adsorbate-free Ta (110) facet, surface Ta atom (bonded to 10 Ta, and to Cl and W of the adsorbate; 0.2 Å above the adsorbate-free surface's top heavy atom) beside reacted WCl5 (split into ClW (on Ta) and 4 × Cl (on Ta)), coverage 0.81 × 10¹⁴ cm⁻² by r2SCAN+rVV10 (remark: other products may be lower) -> min. Ta-Ta bond distance 2.89 Å, longest Ta–Ta bond length 3.42 Å, interatomic distance of the Ta-Cl bond (substrate to adsorbate) 2.66 Å, interatomic distance of the Ta-W bond (substrate to adsorbate) 2.70 Å